Calculated properties

Calculations on the (100) Ga2AlN2P surface (Imm2, no. 44) (10.2 Å film) with HISS yield a VBM depth below vacuum of 6.3 eV.
Calculations on substitutional Si on the N site (Si_N) (site 2 of 4) in In3N2P (P1, no. 1) (1 in 16) with optPBE-vdW yield a calculated energy separation between the highest filled and lowest empty states of 0.000 eV.
Calculations on Sn substituting for Nb in NbRh3 (Pm-3m) (11.1% Sn) with PBEsol yield an electronic DOS in a window of about ±0.4 eV centered on the Fermi energy of 0.653 states/eV per atom.
Calculations on a neutral C vacancy (next to 6 Mo) in NbMo3Al2C2 (P3m1) (32-atom cell) with LDA yield an electronic DOS in a window of about ±0.4 eV centered on the Fermi energy of 0.466 states/eV per atom.
Calculations on Zr8Ge2C3N3 (P-3m1, no. 164) with r2SCAN yield a cell length a of 3.307 Å and a unit-cell edge length c of 24.28 Å.
Calculations on Hf4InC2Sb (P-6m2) with r²SCAN+SOC yield an electronic DOS in a window of about ±0.2 eV centered on the Fermi energy of 0.334 states/eV per atom.
Calculations on LaScPd2 (P4/mmm, no. 123) with optPBE-vdW yield an electronic DOS in a window of about ±0.4 eV centered on the Fermi energy of 0.886 states/eV per atom.
Calculations on the (10-10) Y4Zn3Sn surface (R-3m, no. 166) (7.3 Å film) with HSEsol (remark: doubtful: it includes the strain energy of another functional's geometry) yield a specific surface energy of 1.3 J m⁻².
Calculations on SrRuGa (P4/nmm, no. 129) with PBEsol yield a bulk modulus K of 44 GPa.
With TASK, we obtain for the (110) MgLa2Al surface (P4/mmm, no. 123) (10.7 Å film) (remark: doubtful: the cells may differ in a second way, such as a distortion that only some of them made, so their differences needn't come from the stated change) an electron work function of 2.6 eV.
Calculations on the (110) RhSn4 surface (Ccce, no. 68) (11.1 Å film) with r2SCAN yield a specific surface energy of 0.7 J m⁻².
With LDA, we obtain for a neutral O interstitial in Mg4AuSn (R-3m) (24-atom cell) an electronic DOS in a window of about ±0.4 eV centered on the Fermi energy of 0.383 states/eV per atom.
Calculations on CaLa2RhS5O (P1, no. 1) with r2SCAN yield an average distance from S to the nearest atom of 2.395 Å.
Calculations on FeRu3Co2Ni2 (Fmm2, no. 42) with BEEF-vdW yield an electronic DOS in a window of about ±0.4 eV centered on the Fermi energy of 1.313 states/eV per atom, a spin polarization ratio near the Fermi energy of -2.97 % and a maximum spin magnetic moment on a single atom of 2.423 μ_B.
Calculations on the (010) surface of AuBiO2 (P21/m) (10.9 Å film) with HISS yield a CBM depth below vacuum of 3.2 eV.
With BEEF-vdW, we obtain for a neutral missing Sb atom (v_Sb) in USbTe (P4/nmm, no. 129) (24-atom cell) an electronic DOS in a window of about ±0.4 eV centered on the Fermi energy of 1.439 states/eV per atom, a spin polarization ratio near the Fermi energy of 88.63 % and a maximum spin magnetic moment on a single atom of 2.677 μ_B.
Calculations on a neutral missing Pb atom (v_Pb) (site 3 of 3) in Pb6CdTe7 (I4/mmm, no. 139) (28-atom cell, from the pure elements) with AM05 (remark: doubtful: it includes the strain energy of another functional's geometry) yield a formation energy E_f of 2.2 eV.
With PBEsol, we obtain for BaPbTa15O32 (R3, no. 146) a volume of 13 Å3/atom.
Calculations on a neutral missing Cu atom (v_Cu) in CuIrGeS4 (Imma, no. 74) (28-atom cell, from the pure elements) with LDA (remark: doubtful: it includes the strain energy of another functional's geometry) yield a formation energy E_f of 1.0 eV.
With PBEsol, we obtain for the (11-20) surface of MgBeZnTe3 (P3m1) (10.6 Å film) a specific surface energy of 0.3 J m⁻².
With HISS, we obtain for a neutral missing Ge atom (v_Ge) (next to 4 Si) in ordered Ge1.5Si3.5C (P3m1, no. 156) (48-atom cell) an electronic DOS in a window of about ±0.4 eV centered on the Fermi energy of 0.116 states/eV per atom.
With LDA, we obtain for a 2D sheet of ZrTiSe2Te2 (P2/m, no. 10) (3 layers) an electronic DOS in a window of about ±0.2 eV centered on the Fermi energy of 0.298 states/eV per atom.
Calculations on RbZn2BO3Cl2 (R32, no. 155) with PBEsol yield a total (electronic + ionic) dielectric constant of 5.
Calculations on LaCuAuGe2 (I-4m2, no. 119) with r2SCAN yield a cell length a of 4.317 Å and a unit-cell edge length c of 10.48 Å.
Calculations on Ce substituting for La in CaLa2Cu3 (P4/mmm) (1 in 8) with r2SCAN yield an electronic DOS in a window of about ±0.4 eV centered on the Fermi energy of 0.993 states/eV per atom.
Calculations on Be7FeCu8 (Cmmm, no. 65) (middle pair) with HSE06 (remark: doubtful: it includes the strain energy of another functional's geometry) yield a pair association energy (negative favors association) of -0.407 eV.
Calculations on substitutional Au on the Pd site (Au_Pd) (next to 3 Cd and 6 La) in LaPdCd (P31m, no. 157) (1 in 9) with HSE06 yield an electronic DOS in a window of about ±0.4 eV centered on the Fermi energy of 0.600 states/eV per atom.
Calculations on zircon-type EuCrO4 with TASK yield a maximum spin magnetic moment on a single atom of 6.188 μ_B.
With PBEsol, we obtain for a neutral Ar interstitial in Cs2TaOCl5 (I4mm) (36-atom cell, from the pure elements) a formation energy E_f of 0.7 eV.
Calculations on Mo2Co3Pt4 (C2/m, no. 12) with PBEsol yield a bulk modulus K of 277 GPa.
With PBEsol, we obtain for cobalt phosphoselenide (Pbca, no. 61) a volume of 14 Å3/atom.
With HSE06, we obtain for a neutral missing Cu atom (v_Cu) (4-fold site) in Cu4GaP10 (R3m, no. 160) (30-atom cell, from the pure elements) (remark: doubtful: it includes the strain energy of another functional's geometry) a formation energy E_f of 2.3 eV.